Calculations on Cu2MnCr3Se8 (R-3m) (at 300 K) with r2SCAN meta-GGA (remark: metallic, and in good metals electrons carry most of the heat; the lattice part leaves out scattering by electrons, so may be too high) yield a lattice thermal conductivity within one 100 nm grain (a) of 5.2 W/(m K), a lattice thermal conductivity within one 100 nm grain (b) of 5.2 W/(m K) and a lattice thermal conductivity within one 100 nm grain (c) of 4.8 W/(m K). Calculations on α-NbO(PO4) with r2SCAN meta-GGA yield a Frohlich coupling (hole) of 3.2 and a Frohlich coupling (electron) of 3.3. Calculations on VIrGe (F-43m) (at 300 K) with r2SCAN meta-GGA yield a frequency below which heat is carried in 100 nm grains (50%) of 97 cm-1 and a frequency below which heat is carried in 100 nm grains (90%) of 203 cm-1. Calculations on η-carbide W4Ni2C with r2SCAN meta-GGA yield a rms displacement along one axis at 0 K (W) of 0.027 Å, a rms displacement along one axis at 0 K (Ni) of 0.037 Å and a rms displacement along one axis at 0 K (C) of 0.049 Å.